film of copper aluminum diselenide (101) [I-42d] on copper indium sulfide (101) [I-42d], lattice match 3 | HSE06 (remark: this method missed its lab check) | valence-band edge of CuAlSe₂ above that of CuInS₂: -0.36 eV | conduction-band edge of CuAlSe₂ above that of CuInS₂: 0.76 eV
a-Ba₀.₇Al₀.₃O₁.₁₅/4H-SiC insulator-semiconductor interface | dielectric-dependent PBE0 (remark: a learned potential made the glass) | calculated insulator band gap: 4.726 eV
MgRh₂O₄(100) [Fd-3m] covered by zirconium disilicide (010) [Cmcm] | r2SCAN+rVV10 with HSE06 band edges (remark: this method failed a lab check: a barrier's change between two metals on one substrate) | ΦBn: 1.70 eV | ΦBp: 1.42 eV
vertical PtSeS/tungsten disulfide heterostructure of monolayers | HSE06 with r2SCAN's spin-orbit shift | calculated band gap of WS₂: 2.044 eV | calculated band gap of PtSeS: 2.111 eV
Ti₂Ga/F-terminated diamond(111) stack | r2SCAN with HSE06 band edges (remark: this method failed its lab check) | ΦBn: 0.25 eV | ΦBp: 5.04 eV
Gd₅Si₃/silicon(001) stack, with Sc segregation | r²SCAN | interfacial energy: 0.04 J/m^2
bismuth oxyselenide (101) [I4/mmm]/zinc sulfide (10-10) [P6₃mc] [4H polytype] interface | r2SCAN+rVV10 | W_sep: 0.64 J/m^2 | minimum interfacial distance: 2.02 Å | interface dipole Δ: -1.83 eV
vertical gallium selenide/hafnium disulfide heterostructure of monolayers | r2SCAN+rVV10 with HSE06 band edges | conduction-band edge of GaSe above that of HfS₂: 1.509 eV
AlAs₀.₉₃₇₅P₀.₀₆₂₅/In₀.₁₈₇₅Al₀.₈₁₂₅As interface on a (001) GaAs substrate | HSE06 + spin-orbit coupling | conduction-band edge of In₀.₁₈₇₅Al₀.₈₁₂₅As above that of AlAs₀.₉₃₇₅P₀.₀₆₂₅: 0.071 eV | valence-band edge of AlAs₀.₉₃₇₅P₀.₀₆₂₅ above that of In₀.₁₈₇₅Al₀.₈₁₂₅As: -0.210 eV | calculated band gap of AlAs₀.₉₃₇₅P₀.₀₆₂₅: 1.987 eV | calculated band gap of In₀.₁₈₇₅Al₀.₈₁₂₅As: 1.848 eV
ScNi₂/4H-SiC(000-1) stack | r2SCAN with HSE06 band edges (remark: this method failed its lab check) | ΦBn: 1.18 eV | ΦBp: 1.96 eV
amorphous Si0.6Al0.4O0.4N0.93 on 4H-SiC | dielectric-dependent PBE0 (remark: a learned potential made the glass) | calculated insulator band gap: 5.060 eV
titanium nitride/gallium antimonide (001) stack | r2SCAN with HSE06 band edges (remark: this method failed a lab check: a barrier's change between two contacts on one III–V crystal; this method failed a lab check: a barrier's change between two nitrides or other such compounds on Si or Ge) | ΦBn: 0.38 eV | ΦBp: 0.16 eV
film of lithium zinc nitride (110) [F-43m] on aluminum fluoride (10-14) [R-3c] | r2SCAN+rVV10 with HSE06 band edges | valence-band edge of LiZnN above that of AlF₃: 5.30 eV | conduction-band edge of LiZnN above that of AlF₃: -3.55 eV
W(110) on HfO2(101) (tetragonal zirconia structure) | r2SCAN+rVV10 (remark: this method failed a lab check: a work of adhesion's change between two substrates) | W_sep: 1.86 J/m^2 | metal–substrate work of adhesion Wa (not exceeding 2σ_metal): 1.86 J/m^2 | equilibrium contact angle: 122 °
P63/m Si3N4(10-10) on R-3 CaSnF6(11-20) | r2SCAN+rVV10 with HSE06 band edges | valence-band edge of Si₃N₄ above that of CaSnF₆: 6.16 eV | conduction-band edge of Si₃N₄ above that of CaSnF₆: 3.98 eV
HgCdTe₂(001) [P-4m2] [zincblende (100)]/alumina(100) [C2/m] interface | r2SCAN+rVV10 | W_sep: 0.28 J/m^2 | minimum interfacial distance: 3.00 Å | interface dipole Δ: 0.25 eV